GGA-PBE predicts that Co₃Zr (No. 115) has a maximum magnetic moment on an individual atom of 1.54 μB, a saturation magnetization of 0.64 T, an absolute value of the spin polarization at EF of 63 % and a min(E_non-FM) − EFM of 17 meV per magnetic atom. GGA-PBE gives Yb₃S₂F₄ (No. 139) a maximum magnetic moment on an individual atom of 0.55 μB, a saturation magnetization of 0.14 T, an absolute value of the spin polarization at EF of 92 % and a min(E_non-FM) − EFM of 2 meV per magnetic atom. r2SCAN+U gives VMnO₄ (No. 2) a maximum magnetic moment on an individual atom of 3.28 μB, a saturation magnetization of 0.00 T and a min(E_non-FM) − EFM of -26 meV per magnetic atom. r²SCAN gives NiPrBaO₄ (No. 129) (remark: 4f moments left out; the magnetic order is undecided) a maximum magnetic moment on an individual atom of 0.97 μB, a saturation magnetization of 0.12 T, an absolute value of the spin polarization at EF of 76 % and a min(E_non-FM) − EFM of 1 meV per magnetic atom. r2SCAN+U gives V₂SrO₅ (No. 59) a maximum magnetic moment on an individual atom of 0.71 μB, a saturation magnetization of 0.00 T and a min(E_non-FM) − EFM of -16 meV per magnetic atom. GGA-PBE gives Mn2Be3Si (P63/mmc) a maximum magnetic moment on an individual atom of 1.81 μB, a saturation magnetization of 0.72 T, an absolute value of the spin polarization at EF of 32 % and a min(E_non-FM) − EFM of 44 meV per magnetic atom. r²SCAN gives PdNi (No. 227) a maximum magnetic moment on an individual atom of 0.95 μB, a saturation magnetization of 0.51 T, an absolute value of the spin polarization at EF of 79 % and a min(E_non-FM) − EFM of 52 meV per magnetic atom. r²SCAN gives KV(SO4)2 (R-3) a maximum magnetic moment on an individual atom of 1.56 μB, a saturation magnetization of 0.15 T and a min(E_non-FM) − EFM of 0.0 meV per magnetic atom.